Relaxed structures from a DFT study of these cases:
- interstitial Br in Pt (Fm-3m)
- a neutral Pt vacancy in Pt (Fm-3m)
- Br trapped at a vacancy in Pt (Fm-3m)
- Br migration by the interstitial mechanism in Pt (Fm-3m)

They can include metastable forms, forms that only their symmetry keeps from distorting, and reference structures, such as a clean host or a free molecule. Many lattices were held, and may come from another functional. Learned potentials proposed many of the starting structures, and made any amorphous part.

A supercell (1 Br and 108 Pt atoms), relaxed in r2SCAN:
109
Lattice="0 0 11.8328 11.8328 0 0 0 11.8328 0" pbc="T T T"
Pt 0.014 0.015 0.015
Pt 5.902 5.902 0.015
Pt 4.248 1.669 1.67
Pt 1.669 4.247 1.673
Pt 11.699 6.05 1.938
Pt 6.05 11.7 1.938
Pt 7.897 1.965 1.966
Pt 11.813 1.977 1.978
Pt 5.937 3.94 1.978
Pt 9.852 3.952 1.966
Pt 3.939 5.936 1.978
Pt 7.895 5.922 1.968
Pt 1.965 7.897 1.965
Pt 5.922 7.895 1.968
Pt 9.828 7.921 1.962
Pt 7.921 9.829 1.961
Pt 3.951 9.853 1.965
Pt 11.827 9.854 1.969
Pt 1.977 11.813 1.978
Pt 9.854 11.828 1.969
Br 2.959 2.957 2.954
Pt 5.936 1.978 3.939
Pt 11.813 3.939 3.94
Pt 1.978 5.936 3.94
Pt 5.921 9.855 3.95
Pt 3.938 11.814 3.939
Pt 9.852 1.965 3.952
Pt 7.897 3.951 3.952
Pt 9.854 5.922 3.95
Pt 6.048 6.048 3.981
Pt 3.951 7.897 3.952
Pt 7.92 7.921 3.957
Pt 11.828 7.895 3.95
Pt 9.829 9.829 3.958
Pt 1.965 9.852 3.952
Pt 11.702 11.702 3.981
Pt 7.895 11.828 3.95
Pt 1.672 1.674 4.246
Pt 4.243 4.245 4.245
Pt 5.901 0.015 5.902
Pt 3.939 1.978 5.936
Pt 7.894 1.968 5.922
Pt 1.978 3.939 5.936
Pt 9.854 3.949 5.922
Pt 0.015 5.902 5.902
Pt 7.934 5.949 5.949
Pt 1.968 7.895 5.922
Pt 5.948 7.934 5.949
Pt 9.868 7.881 5.927
Pt 11.801 9.815 5.949
Pt 3.948 9.855 5.922
Pt 7.88 9.869 5.927
Pt 9.815 11.801 5.949
Pt 11.701 1.937 6.049
Pt 6.048 3.981 6.048
Pt 3.981 6.049 6.049
Pt 1.936 11.701 6.048
Pt 1.965 1.966 7.897
Pt 5.921 1.968 7.895
Pt 9.829 1.961 7.92
Pt 11.829 3.949 7.895
Pt 3.951 3.952 7.898
Pt 7.92 3.957 7.921
Pt 1.968 5.921 7.896
Pt 5.948 5.949 7.935
Pt 9.869 5.926 7.881
Pt 3.956 7.921 7.921
Pt 7.9 7.901 7.901
Pt 11.824 7.88 7.881
Pt 1.96 9.829 7.921
Pt 9.849 9.849 7.901
Pt 5.925 9.87 7.881
Pt 3.948 11.829 7.896
Pt 7.88 11.824 7.881
Pt 11.801 11.801 7.934
Pt 7.921 1.961 9.828
Pt 9.829 3.957 9.829
Pt 11.801 5.948 9.816
Pt 1.96 7.921 9.829
Pt 9.849 7.901 9.849
Pt 3.956 9.829 9.829
Pt 7.9 9.849 9.849
Pt 5.948 11.802 9.816
Pt 3.952 1.965 9.854
Pt 11.828 1.968 9.855
Pt 5.922 3.95 9.855
Pt 1.965 3.951 9.854
Pt 3.949 5.922 9.855
Pt 7.881 5.927 9.869
Pt 5.926 7.881 9.869
Pt 11.823 9.869 9.869
Pt 1.967 11.829 9.855
Pt 9.869 11.824 9.869
Pt 6.05 1.939 11.7
Pt 11.7 3.979 11.701
Pt 1.938 6.049 11.701
Pt 3.978 11.7 11.701
Pt 1.977 1.978 11.814
Pt 9.854 1.968 11.829
Pt 3.94 3.939 11.814
Pt 7.896 3.95 11.828
Pt 9.816 5.949 11.802
Pt 3.949 7.896 11.829
Pt 7.88 7.881 11.824
Pt 11.801 7.934 11.802
Pt 5.948 9.816 11.802
Pt 1.967 9.854 11.828
Pt 9.869 9.869 11.824
Pt 7.934 11.802 11.802

A supercell (1 Br and 107 Pt atoms), relaxed in r2SCAN:
108
Lattice="0 0 11.8328 11.8328 0 0 0 11.8328 0" pbc="T T T"
Pt 9.876 1.954 0.004
Br 0.271 11.558 0.268
Pt 2.05 0.041 2.046
Pt 5.917 0.008 1.968
Pt 9.822 0.006 1.999
Pt 3.97 2.009 1.971
Pt 7.887 1.98 1.964
Pt 11.826 2.007 1.998
Pt 9.853 3.944 1.962
Pt 1.975 3.961 1.974
Pt 5.926 3.954 1.971
Pt 3.95 5.916 1.974
Pt 7.881 5.907 1.97
Pt 11.824 5.916 1.966
Pt 1.982 7.871 1.981
Pt 5.917 7.882 1.974
Pt 9.823 7.864 1.97
Pt 11.791 9.784 2.046
Pt 3.964 9.85 1.981
Pt 7.87 9.857 1.975
Pt 11.827 0.006 3.949
Pt 5.919 1.985 3.945
Pt 7.891 3.942 3.948
Pt 1.972 5.917 3.948
Pt 9.85 5.914 3.943
Pt 11.82 7.883 3.948
Pt 3.951 0.012 3.95
Pt 7.864 0.009 3.959
Pt 1.971 2.008 3.966
Pt 9.854 1.979 3.95
Pt 3.951 3.955 3.952
Pt 11.824 3.966 3.957
Pt 5.921 5.912 3.951
Pt 3.952 7.88 3.951
Pt 7.879 7.88 3.952
Pt 1.982 9.851 3.959
Pt 5.917 9.858 3.95
Pt 9.823 9.862 3.967
Pt 1.967 0.008 5.915
Pt 5.91 0.009 5.91
Pt 9.854 0.008 5.922
Pt 3.943 1.984 5.918
Pt 7.89 1.979 5.922
Pt 11.825 1.977 5.922
Pt 5.922 3.945 5.923
Pt 9.856 3.942 5.922
Pt 1.969 3.952 5.924
Pt 3.948 5.912 5.92
Pt 7.89 5.91 5.923
Pt 11.823 5.922 5.91
Pt 1.972 7.884 5.914
Pt 5.92 7.881 5.92
Pt 9.85 7.889 5.918
Pt 3.949 9.858 5.915
Pt 7.88 9.862 5.925
Pt 11.825 9.866 5.915
Pt -0.001 0 7.905
Pt 3.958 0.009 7.864
Pt 7.88 0.01 7.879
Pt 1.963 1.978 7.887
Pt 5.921 1.979 7.888
Pt 9.87 1.962 7.904
Pt 3.945 3.943 7.889
Pt 7.899 3.935 7.896
Pt 11.823 3.951 7.881
Pt 1.968 5.908 7.88
Pt 5.922 5.91 7.887
Pt 9.856 5.91 7.889
Pt 3.95 7.88 7.877
Pt 7.891 7.884 7.889
Pt 11.824 7.876 7.865
Pt 1.975 9.858 7.871
Pt 5.924 9.861 7.878
Pt 9.853 9.87 7.887
Pt 2.001 0.006 9.824
Pt 3.943 5.914 9.847
Pt 1.971 7.865 9.824
Pt 5.919 7.888 9.847
Pt 11.825 9.832 9.824
Pt 3.969 9.861 9.823
Pt 5.923 0.008 9.852
Pt 0.007 1.953 9.878
Pt 3.951 1.98 9.852
Pt 7.904 1.964 9.867
Pt 1.963 3.944 9.854
Pt 5.922 3.944 9.852
Pt 9.87 3.926 9.868
Pt 7.89 5.91 9.852
Pt 11.825 5.909 9.854
Pt 9.853 7.882 9.852
Pt 7.886 9.868 9.851
Pt 9.876 11.827 9.877
Pt 3.954 0.006 11.826
Pt 7.903 0.001 11.831
Pt 2.002 2.008 11.827
Pt 5.924 1.98 11.823
Pt -0.001 3.926 11.831
Pt 3.959 3.968 11.823
Pt 7.88 3.952 11.821
Pt 1.968 5.916 11.824
Pt 5.911 5.921 11.822
Pt 9.854 5.908 11.823
Pt 3.952 7.881 11.82
Pt 7.865 7.873 11.822
Pt 11.826 7.881 11.826
Pt 2.05 9.784 11.792
Pt 9.821 9.832 11.826
Pt 5.917 9.864 11.824
